Formula; Space group; Method; Remark; Formation energy [eV/atom]
cubic CaMgGe; F4̄3m, #216; RPA@r2SCAN; -; -0.53
orthorhombic Cu₂ZnPbS₂Se₂; Fmm2, #42; DFT (r2SCAN); -; -0.45
half-Heusler YPdSb; -; DFT (PBEsol); -; -1.16
monoclinic Bi₂InS₄Cl; C2/m, #12; mBEEF; doubtful: it includes the strain energy of another functional's geometry; -0.55